Computed values

When NbVS₅ (P2₁/m) is calculated with r²SCAN+D3(BJ), the mean nearest-neighbour (NN) separation for vanadium is 2.049 Å and the mean nearest-neighbour (NN) separation for niobium is 2.151 Å.
We ran evGW@r²SCAN on NaGaIn₂Cl₆ (R3̄) and found that its calculated Eg (direct) is 6.075 eV.